Task: estimate the DFT-PBEsol result for AuNa₂KSe₂ (Pnnm, orthorhombic).
Answer: ΔHf -0.83 eV atom⁻¹

Q: What does hybrid DFT (HSE06) give for Sr2Ca2MgCdAs2Sb2 (Cm)?
A: The ΔHf is -1.08 eV atom⁻¹.

Task: estimate the DFT (r2SCAN) result for KRuSe2 (R3m).
Answer: ΔHf -0.63 eV atom⁻¹

Task: estimate the DFT (r2SCAN) result for HfLaC (Pmmn, orthorhombic).
Answer: ΔHf -0.53 eV atom⁻¹

Task: estimate the PET-OMat-S (machine-learned potential) result for SnZnCo₂ (Fm-3m, cubic).
Answer: ΔHf -0.02 eV atom⁻¹

Q: What does MACE-MPA-0 (machine-learned potential) give for Ag2TlInI4 (P2/m)?
A: The ΔHf is -0.50 eV atom⁻¹.

Q: What does optB88-vdW give for SnInCuTe₃Se (P1, triclinic) (remark: doubtful: it includes the strain energy of another functional's geometry)?
A: The ΔHf is -0.23 eV atom⁻¹.

In the lab, SnS2 (P-3m1) shows a formation enthalpy of -153.6 kJ/mol (298 K).
Task: estimate the DFT (r2SCAN) result for SnS2 (Pbcn).
Answer: ΔHf -0.34 eV atom⁻¹